First-principles data

formula, symmetry, system, method, remark, net magnetization [μB/atom]
Ni7Cu2, C2/m, on the lattice of Pd7Cu2, HSE06, doubtful: the cell isn't fully relaxed, 0.8
Na3CrBr6, P-31c, -, r²SCAN+rVV10, -, 0.3
CoCu3, Cmmm, -, HSE06, -, 0.5
D019 Fe3Ga, -, -3% biaxial strain in the (0001) plane, PBEsol+SOC, -, 1.5
Pb2RuBiO6, Fm-3m, -, PBEsol+SOC, -, 0.3
PbNi2Br6, P-31m, -, r²SCAN+rVV10, -, 0.4
VNbMoMn, P4_2/mmc, on the lattice of VWMoMn, rVV10, -, 0.0
KFeO3, Pm-3m, spins up-up-down, PBEsol, -, 0.3